MFM capacitor at V = 0 (film: Pca21 HfO2 (001), both electrodes: Mo (110)), 8 cation planes thick, bcc Mo strained to fit the film, abrupt single-domain model, polarization counted from cubic fluorite, polarized from bottom to top, with one O moved from the film's outermost layer into the electrode at the bottom interface, one per 79 Å², neutral cell
functional: r2SCAN+rVV10
remark: not checked against measurements
number of electrons that the defect gives the bottom electrode's own atoms (Bader): -0.23
number of electrons that the defect gives the top electrode's own atoms (Bader): -0.04
Bader charge of the moved O: -1.14 e
depth of the moved O past the electrode's first metal plane: 0.72 Å